We ran r2SCAN+rVV10 on Ba2SnSiAs4 [I-42m] and found that its heat of formation is -0.76 eV/atom.
When MnO [R-3m] is calculated with r2SCAN+U, the heat of formation is -1.93 eV/atom. Experimentally, MnO (Fm-3m) has a formation enthalpy of -384.9 kJ/mol (298 K).
When CaRu2Se5 [Pc] is calculated with r²SCAN, the calculated density is 6.43 g/cm³, the energy relative to the most stable decomposition products is 218 meV atom⁻¹, the cohesive energy (E_coh) is 4.17 eV/atom and the DOS at the Fermi level is 0.12 per eV per atom.
We ran r2SCAN+rVV10 on HgCd2BeTe4 [I-4] and found that its magnetic moment per atom is 0.00 Bohr magnetons per atom.
We ran r²SCAN on KSr3AlTiRu2O12 [Fd-3m] and found that its calculated density is 5.50 g/cm³, its energy relative to the most stable decomposition products is 6 meV atom⁻¹ and its cohesive energy (E_coh) is 5.58 eV/atom.
When CmPS3 [P21/c] is calculated with r2SCAN+rVV10, the average volume per atom is 22.4 Å^3/atom.
When Cu5AlO3S [P-3m1] is calculated with r2SCAN+rVV10, the heat of formation is -1.08 eV/atom.
We ran r²SCAN on the (110) surface of Ba4Mn2TaSbO11F [I4mm] and found that its surface energy per unit area is 1.12 J m-2.